{"compound": "rhombohedral MgLa₃Zn₄", "space_group": "R3̄m", "system": "(101̄0) face, film thickness 4.4 Å", "method": "GGA-PBEsol", "specific surface energy [J m⁻²]": 1.0}
{"compound": "D022 TaAl₃", "system": "titanium on the aluminum site (site 1 of 2), with 2.08% titanium", "method": "HSE12s", "mean density of states in a window of roughly ±0.4 eV centred on EF [states/eV per atom]": 0.160}
{"compound": "trigonal EuAl₂Ge₂", "space_group": "P3̄m1", "method": "SOGGA", "calculated energy gap [eV]": 0.0}
{"compound": "Pt3Se4Te2", "system": "Bi substituting for Pt (next to 3 Se and 3 Te) in a sheet, 1 in 9", "method": "TM", "remark": "doubtful", "electron affinity χ [eV]": 4.7}